Computed values

| crystal | case | method | remark | result |
|---|---|---|---|---|
| a-InGaZnO4 at a low density of 5.53 g/cm³ | In atom (bonded to 5 O and 1 H; to 5 O without the defect; 2.15 Å from the defect) at an O vacancy holding one H (charge -1; as H on metal; the missing O was bonded to 1 In, 1 Ga and 1 Zn; nearest metals Zn at 1.8 Å, In at 2.4 Å, Ga at 2.8 Å, In at 2.9 Å and Zn at 3.0 Å) | HSE06 on r2SCAN geometries | such values missed their lab check, which had only other elements; a learned potential made the glass; metals trap two of the electrons, and in HSE06 such forms are almost never as stable as charge +1; includes a lasting rearrangement of the glass | quadrupole coupling C_Q of ¹¹⁵In 184 MHz |
| amorphous 3:1:2 indium-gallium-zinc oxide | In atom (bonded to 5 O; 2.77 Å from the defect) at interstitial H (charge -1; as H on metal; nearest metals In at 1.8 Å, In at 2.0 Å, In at 2.8 Å, In at 3.0 Å and In at 3.4 Å) | r²SCAN | such values missed their lab check, which had only other elements; a learned potential made the glass; usually not the lowest form at this charge; includes a lasting rearrangement of the glass | quadrupole coupling C_Q of ¹¹⁵In -219 MHz; field-gradient asymmetry η 0.74 |
| amorphous InZnO_x (In/Zn = 1/3) | In atom (bonded to 5 O at 2.12 to 2.29 Å), quenched, defect-free, sample ID 2 | LAK on r2SCAN geometries | such values missed their lab check, which had only other elements; a learned potential made the glass | quadrupole coupling C_Q of ¹¹⁵In 269 MHz |
| amorphous 10:1:1 indium-gallium-zinc oxide | In atom (bonded to 5 O; to 6 O without the defect; 2.31 Å from the defect) at an O vacancy (charge +2; the missing O was bonded to 2 In, 1 Ga and 1 Zn; nearest metals Zn at 1.9 Å, In at 2.3 Å, In at 2.5 Å, Ga at 2.5 Å and Ga at 3.6 Å) | r²SCAN | such values missed their lab check, which had only other elements; a learned potential made the glass | quadrupole coupling C_Q of ¹¹⁵In 319 MHz; field-gradient asymmetry η 0.46 |
| amorphous 1:2:1 indium-gallium-zinc oxide | In atom (with a share of the trapped electrons; neighbours O at 2.09, 2.12 and 2.21 Å; nearest metal Ga at 2.56 Å; 6.19 Å from the defect) at interstitial H (charge -1; as a hydroxyl; nearest metals Zn at 2.3 Å, Ga at 2.4 Å, Zn at 2.9 Å, In at 2.9 Å and Ga at 3.0 Å) | LAK on r2SCAN geometries | such values missed their lab check, which had only other elements; a learned potential made the glass; metals trap two of the electrons, and in HSE06 such forms are almost never as stable as charge +1; includes a lasting rearrangement of the glass | quadrupole coupling C_Q of ¹¹⁵In -401 MHz; field-gradient asymmetry η 0.53 |
| amorphous In-Ga-Zn oxide (In:Ga:Zn = 2:1:1) | In atom (bonded to 4 O; 3.20 Å from the defect) at interstitial H (charge +1; as a hydroxyl; nearest metals Zn at 2.5 Å, In at 2.7 Å, In at 2.8 Å, In at 3.2 Å and In at 3.2 Å) | HSE06 on r2SCAN geometries | such values missed their lab check, which had only other elements; a learned potential made the glass; the sign means little, as η is near 1 | quadrupole coupling C_Q of ¹¹⁵In 244 MHz |
| amorphous form of In2O3 | In atom (bonded to 6 O at 2.12 to 2.34 Å), quenched, defect-free, sample ID 3 | HSE06 on r2SCAN geometries | such values missed their lab check, which had only other elements; a learned potential made the glass | quadrupole coupling C_Q of ¹¹⁵In 198 MHz |
| amorphous In-Ga oxide (In:Ga = 3:1) | In atom (bonded to 5 O and 1 H; to 6 O without the defect; 2.44 Å from the defect) at an O vacancy holding one H (charge +1; as H on metal; the missing O was bonded to 4 In; nearest metals In at 2.0 Å, In at 2.4 Å, In at 2.5 Å, In at 2.6 Å and In at 3.2 Å) | HSE06 on r2SCAN geometries | such values missed their lab check, which had only other elements; a learned potential made the glass | quadrupole coupling C_Q of ¹¹⁵In 125 MHz |
| amorphous InGaO_x (In/Ga = 2/1) | In atom (bonded to 5 O at 1.99 to 2.23 Å), quenched, defect-free, sample ID 1 | r2SCAN with semicore states | such values missed their lab check, which had only other elements; a learned potential made the glass; the sign means little, as η is near 1 | quadrupole coupling C_Q of ¹¹⁵In 212 MHz |
| amorphous In-Ga-Zn oxide (In:Ga:Zn = 4:2:3) | In atom (bonded to 4 O and 1 H; to 4 O without the defect; 2.01 Å from the defect) at interstitial H (charge -1; as H on metal; nearest metals Zn at 1.7 Å, In at 2.0 Å, Zn at 2.4 Å, Ga at 3.2 Å and In at 3.2 Å) | r²SCAN | such values missed their lab check, which had only other elements; a learned potential made the glass; usually not the lowest form at this charge | quadrupole coupling C_Q of ¹¹⁵In -342 MHz; field-gradient asymmetry η 0.48 |
| amorphous 5:1:3 indium-gallium-zinc oxide | In atom (bonded to 6 O at 2.11 to 2.26 Å), quenched, defect-free, sample ID 1 | r2SCAN with semicore states | such values missed their lab check, which had only other elements; a learned potential made the glass | quadrupole coupling C_Q of ¹¹⁵In 70 MHz |
| amorphous InZnO_x (In/Zn = 1/1) | In atom (with a share of the trapped electrons; neighbours O at 2.10, 2.13, 2.19 and 2.21 Å; nearest metal Zn at 2.91 Å; 2.13 Å from the defect) at an O vacancy holding one H (charge -1; as H on metal; the missing O was bonded to 4 In; nearest metals In at 1.9 Å, In at 2.1 Å, In at 2.3 Å, In at 2.6 Å and Zn at 3.1 Å) | HSE06 on r2SCAN geometries | such values missed their lab check, which had only other elements; a learned potential made the glass; it may ionize in a larger cell; metals trap two of the electrons, and in HSE06 such forms are almost never as stable as charge +1 | quadrupole coupling C_Q of ¹¹⁵In -63 MHz; field-gradient asymmetry η 0.32 |
| amorphous In-Ga oxide (In:Ga = 1:2) | In atom (bonded to 5 O at 2.06 to 2.34 Å), defect-free, quenched sample 1 | HSE06 on r2SCAN geometries | such values missed their lab check, which had only other elements; a learned potential made the glass | quadrupole coupling C_Q of ¹¹⁵In -180 MHz |
| amorphous In-Ga oxide (In:Ga = 1:1) | In atom (bonded to 6 O; 2.07 Å from the defect) at an O vacancy (charge +2; the missing O was bonded to 4 In; nearest metals In at 2.1 Å, In at 2.2 Å, In at 2.5 Å, In at 2.7 Å and Ga at 3.7 Å) | HSE06 on r2SCAN geometries | such values missed their lab check, which had only other elements; a learned potential made the glass | quadrupole coupling C_Q of ¹¹⁵In 111 MHz |
| amorphous 2:1:2 indium-gallium-zinc oxide | In atom (bonded to 4 O at 2.03 to 2.08 Å), quenched, defect-free, sample ID 4 | HSE06 on r2SCAN geometries | such values missed their lab check, which had only other elements; a learned potential made the glass | quadrupole coupling C_Q of ¹¹⁵In -182 MHz |
| amorphous 3:2:1 indium-gallium-zinc oxide | In atom (bonded to 5 O at 2.06 to 2.20 Å), quenched, defect-free, sample ID 1 | LAK on r2SCAN geometries | such values missed their lab check, which had only other elements; a learned potential made the glass; the sign means little, as η is near 1 | quadrupole coupling C_Q of ¹¹⁵In 105 MHz |
| amorphous 1:3:2 indium-gallium-zinc oxide | In atom (bonded to 5 O; 3.57 Å from the defect) at an O vacancy holding one H (charge -1; as H on metal; the missing O was bonded to 2 Ga and 1 Zn; nearest metals Zn at 1.9 Å, Ga at 2.0 Å, Ga at 2.7 Å, Ga at 3.2 Å and In at 3.4 Å) | LAK on r2SCAN geometries | such values missed their lab check, which had only other elements; a learned potential made the glass; metals trap two of the electrons, and in HSE06 such forms are almost never as stable as charge +1 | quadrupole coupling C_Q of ¹¹⁵In 178 MHz |
| amorphous InZnO_x (In/Zn = 5/1) | In atom (bonded to 5 O at 2.08 to 2.28 Å) (the higher in coupling of 2 such), quenched, defect-free, sample ID 1 | r²SCAN | such values missed their lab check, which had only other elements; a learned potential made the glass | quadrupole coupling C_Q of ¹¹⁵In 224 MHz; field-gradient asymmetry η 0.51 |
| amorphous 4:1:1 indium-gallium-zinc oxide | In atom (bonded to 6 O; 3.93 Å from the defect) at an O vacancy (charge +2; the missing O was bonded to 4 In; nearest metals In at 2.3 Å, In at 2.3 Å, In at 2.5 Å, In at 2.6 Å and Ga at 3.7 Å) | LAK on r2SCAN geometries | such values missed their lab check, which had only other elements; a learned potential made the glass | quadrupole coupling C_Q of ¹¹⁵In 290 MHz |
| amorphous 1:1:2 indium-gallium-zinc oxide | In atom (bonded to 5 O; 3.79 Å from the defect) at an O vacancy holding one H (charge +1; as H on metal; the missing O was bonded to 1 Ga and 2 Zn; nearest metals Zn at 1.7 Å, Zn at 1.8 Å, Ga at 2.6 Å, Zn at 3.1 Å and Ga at 3.2 Å) | LAK on r2SCAN geometries | such values missed their lab check, which had only other elements; a learned potential made the glass | quadrupole coupling C_Q of ¹¹⁵In -296 MHz |
| amorphous InZnO_x (In/Zn = 2/1) | In atom (bonded to 6 O at 2.14 to 2.33 Å), quenched, defect-free, sample ID 1 | r2SCAN with semicore states | such values missed their lab check, which had only other elements; a learned potential made the glass | quadrupole coupling C_Q of ¹¹⁵In -128 MHz |
| amorphous InZnO_x (In/Zn = 1/2) | In atom (bonded to 5 O; 3.25 Å from the defect) at interstitial H (charge -1; as H on metal; nearest metals Zn at 1.6 Å, In at 2.0 Å, Zn at 2.3 Å, Zn at 2.8 Å and In at 3.3 Å) | r²SCAN | such values missed their lab check, which had only other elements; a learned potential made the glass; usually not the lowest form at this charge | quadrupole coupling C_Q of ¹¹⁵In 172 MHz; field-gradient asymmetry η 0.58 |
| amorphous InGaO_x (In/Ga = 1/5) | In atom (bonded to 6 O at 2.10 to 2.32 Å), quenched, defect-free, sample ID 2 | LAK on r2SCAN geometries | such values missed their lab check, which had only other elements; a learned potential made the glass | quadrupole coupling C_Q of ¹¹⁵In 213 MHz |
| amorphous 3:1:1 indium-gallium-zinc oxide | In atom (bonded to 5 O; to 6 O without the defect; 2.99 Å from the defect) at interstitial H (charge -1; as a hydroxyl; nearest metals Ga at 2.3 Å, In at 2.5 Å, In at 2.5 Å, In at 2.8 Å and Ga at 2.9 Å) | r²SCAN | such values missed their lab check, which had only other elements; a learned potential made the glass; it may ionize in a larger cell; metals trap two of the electrons, and in HSE06 such forms are almost never as stable as charge +1; includes a lasting rearrangement of the glass | quadrupole coupling C_Q of ¹¹⁵In 298 MHz; field-gradient asymmetry η 0.27 |
| amorphous In-Ga-Zn oxide (In:Ga:Zn = 5:1:6) | In atom (bonded to 5 O; 3.80 Å from the defect) at an O vacancy holding one H (charge -1; as H on metal; the missing O was bonded to 2 In and 2 Zn; nearest metals Zn at 1.9 Å, In at 2.1 Å, In at 2.1 Å, Zn at 2.5 Å and In at 3.2 Å) | LAK on r2SCAN geometries | such values missed their lab check, which had only other elements; a learned potential made the glass; it may ionize in a larger cell; metals trap two of the electrons, and in HSE06 such forms are almost never as stable as charge +1 | quadrupole coupling C_Q of ¹¹⁵In -300 MHz |